Simulation summary

The reaction O-Ni(C5H5)* + NH3 → O-Ni(NH2)* + CpH (co-reactant's ligand exchange; following O-H* + NiCp2 → O-Ni(C5H5)* + CpH; the grafted Ni is bonded to one O of the surface) on α-cristobalite SiO2(101) with 4.9 single silanols per nm² (1.63 nm² cell) was studied in r²SCAN+rVV10, where its bond distance of the new Ni-N bond in the product state equals 1.77 Å.